First-principles data

At the DFT-HSE06 level, Mg4Hg3CdS2Se6 (Cm, No. 8) (uniaxially strained by -1% along [010]) shows an atomic volume of 26.9 Å³/atom. According to DFT-HSE06, L12 Pd3Fe (uniaxially strained by -2.4% along [110]) has an atomic volume of 14.4 Å³/atom.